compound & space group & method & energy of mixing from MgAl2O4 and MgSc2O4 in the Fd-3m structure [meV/atom] \\
\hline
Al$_{3}$ScMg$_{2}$O$_{8}$ & R-3m & OFR2 & 36.72 \\